Computed values

| formula | symmetry | system | method | remark | result |
|---|---|---|---|---|---|
| ZrTi2Pt3Si3 | P3m1 | +1% biaxial strain in the (0001) plane | HSE06 | - | computed lowest direct band-gap energy E_dir 2.200 eV |
| Ir4Mg4AlB | C2/m | - | BEEF-vdW | - | volume per atom 16.1 Å^3/atom |
| MoAgNi2 | I-4m2 | - | PBEsol | - | electron-phonon resistivity at 300 K 29.0 μΩ·cm |
| AgCoS2 | C2/m | - | RPA@r2SCAN | - | E_form -0.42 eV/atom |
| CdGa4Sb4Se | R3m | - | r2SCAN | without LO-TO splitting | highest optical phonon frequency at Γ 242 cm^-1 |
| Mg3Y3PtSi2 | P-62m | - | optB88-vdW | doubtful: it includes the strain energy of another functional's geometry | E_form -0.82 eV/atom |
| RuMoSi4C6 | P3m1 | - | PBEsol | - | volume per atom 11.0 Å^3/atom |
| LuYTl2Te3S | Pm | - | PET-MAD-S 1.6 (machine-learned potential) | without LO-TO splitting | highest optical phonon frequency at Γ 228 cm^-1 |
| Pb5SeTe4 | R-3m | - | r2SCAN | doubtful | me* 0.17 m₀ |
| Fr2NaTlF6 | Fm-3m | - | r2SCAN+D4+SOC | - | reciprocal of the direction-averaged inverse hole effective mass 1.322 m₀ |
| Li2Sn2BrCl5 | P1 | - | MACE-MPA-0 (machine-learned potential) | - | bulk modulus B0 8 GPa |
| hcp elemental iron | - | +2.25% shear, axes [0001] and [1-100] | PBEsol | without LO-TO splitting | highest optical phonon frequency at Γ 343 cm^-1 |
| AgIn2Ga3S4Se4 | P2 | - | r2SCAN | - | volume per atom 25.0 Å^3/atom |
| CsAlF4 (caesium tetrafluoroaluminate) | P4/mmm | at the lattice parameters of RbAlF4 | HSE06 | - | average distance from each atom to its closest neighbor 1.978 angstrom; average distance from the Cs site to its 8 nearest neighbors 2.964 angstrom |
| Hf2MnRh | P4/mmm | - | HSE06 | - | D(E) averaged from about 0.2 eV below to about 0.2 eV above EF 0.216 states/eV per atom; Fermi-surface average of vF 4.732 10⁵ m/s |
| MnPd2Pb | Fm-3m | - | HSE06 | - | D(E) averaged from about 0.2 eV below to about 0.2 eV above EF 0.333 states/eV per atom; spin polarization near the Fermi level -0.91 %; polycrystalline shear modulus in the Voigt-Reuss-Hill approximation 30.51 GPa; Hill-averaged Young's modulus 83.84 GPa; stiffness matrix element C11 128.5 GPa; stiffness matrix element C12 101.8 GPa |